Simulation summary

Formula & Symmetry & System & Method & net Bader charge of indium [e] & Minimum In-Ir distance [Å] & Dilation normal to the plane of the sheet [Å] \\
\hline
Ir & Fm-3m & cleavage through a sheet of In on Ir sites in the (111) plane, 3.91 In per nm² or 1 per 4 primitive cells of the plane, neutral cell, cut between atomic planes 2.22 Å apart, with In in the crystal before cleaving & r2SCAN meta-GGA & 1.11 & 2.718 & 0.11 \\